First-principles data

## Sr2CdAs2 in Cmc21, (010) surface, ending in Sr over As and Cd, from the bulk band edges
r2SCAN+rVV10 results
electron affinity: 2.26 eV